Crystal; System; Theory; Computed band gap [eV]
CuPdCa3; (010) surface slab, about 8 Å thick, orientation given in the ordered crystal's axes, with lanthanum in place of the outermost calcium; HSE03; 0.0